Simulation summary

a learned potential gives amorphous La45Si40Al15 oxynitride with 37% N a density of 4.721 g/cm^3, a number density (ρN) of 69.43 atoms/nm³ and an average cation coordination number of 5.382. DFT-r2SCAN gives Mo0.55Ni0.17Co0.11B0.17 metallic glass (remark: a learned potential made the glass) a density of 9.287 g/cm^3, an average coordination number of 12.2, an avg. bond length of 2.629 Å and a formation energy of 0.0797 eV atom⁻¹. r2SCAN+rVV10 gives a-HfLaSrOxNy (Hf:La:Sr = 59:32:9, O:N = 70:30) (remark: a learned potential made the glass) a density of 7.868 g/cm^3, an elastic modulus of 108 GPa, an average cation coordination number of 6.00, an avg. bond length of 2.295 Å and a formation energy of -3.04 eV atom⁻¹. r2SCAN+rVV10 predicts that a-In0.77Al0.16Sn0.07O1.535 (remark: a learned potential made the glass) has a density of 6.325 g/cm^3, an elastic modulus of 111 GPa, an average cation coordination number of 5.45, an avg. bond length of 2.107 Å and a formation energy of -1.99 eV atom⁻¹.